Computed values

formula	symmetry	case	functional	remark	result
orthorhombic W2S3Te	Imm2, no. 44	+0.5% uniaxial strain parallel to [100]	rev-vdW-DF2	doubtful: the gap is so narrow that the bands may be inverted	orientationally averaged effective hole mass (harmonic average) 1.652 m_0
tetragonal W3MoO12 (tungsten molybdenum oxide)	P4mm, no. 99	ε_biax = +0.8% in the (001) plane	DFT-PBE	-	cell volume per atom 14.5 Å³ per atom
tetragonal Pb2HfTiO6 (lead hafnium titanium oxide)	P4mm, no. 99	-	DFT-PBEsol	-	cell volume per atom 13.3 Å³ per atom
monoclinic intermetallic RhCoPt2	C2/m, no. 12	uniaxially strained by +2% along [001], zero transverse strain	DFT-PBEsol	-	calculated energy gap 0.00 eV
PtAgCuAl	F-43m	-	DFT (LDA)	-	near-Fermi-level density of states (DOS, window half-width ≈ 0.2 eV) 0.313 states/eV per atom; mean carrier speed at the Fermi energy 10.77 10⁵ m/s
orthorhombic La3YV4O16 (lanthanum yttrium vanadium oxide)	C222, no. 21	-	PBE+U	-	formation energy from the elements -3.22 eV/atom
NbRu	R-3m	-	DFT-PBE	-	near-Fermi-level density of states (DOS, window half-width ≈ 0.2 eV) 1.310 states/eV per atom; mean carrier speed at the Fermi energy 4.076 10⁵ m/s; total energy with respect to the CsCl structure type 226.7 meV/atom
tetragonal SrCaHf2O6 (strontium calcium hafnium oxide)	P4/mmm, no. 123	at 3 gigapascals	DFT-PBE	-	cell volume per atom 13.7 Å³ per atom